Computed values

crystal, case, method, remark, emission width at 0 K (electron capture at charge +1) [eV]
gallium(III) nitride, "missing gallium atom, μ_tot(q = +1) = 0 μB, μ_tot(q = 0) = 1 μB, q = 0 in a metastable atomic configuration", HSE, the spin is unsure; may be a broken-symmetry spin state; such values missed their lab check, 0.31